Simulation summary

Within B3LYP-D4/C-PCM with no outer waters, [In(C2H4NO2)3](aq) (distorted octahedral, singlet, ligand bound by 3 amine N and 3 carboxyl O; ligand, in any protonation state: glycinate) is found to have an In–O(carboxyl) bond length of 2.200 Å, a minimum In–N_amine distance of 2.264 Å and a longest bond from In to a ligand amine N of 2.276 Å.